Formula  Symmetry  Case  Method  Result
tetragonal γ-LiAlO₂  -  (001) face, 14.1-Å-thick slab  PBE0@PBE  ionization potential 8.1 eV
WMoSi4  C2/m  (100) surface, 15.6 Å film  RPBE  E_vac − E_F 4.4 eV